First-principles data

Calculations on an In atom (bonded to 4 O at 2.04 to 2.09 Å) in low-density a-InGaZnO4 (ρ = 5.24 g/cm³) (defect-free, quenched sample 3) with r2SCAN with semicore states (remark: such values missed their lab check, which had only other elements; a learned potential made the glass) yield a C_Q(¹¹⁵In) of 243 MHz.